When the (10-11) facet of Ta5S8 in P63/mmc, #194 (outermost layer 2 S, subsurface 4 Ta) is calculated with r2SCAN meta-GGA, the work function is 4.06 eV.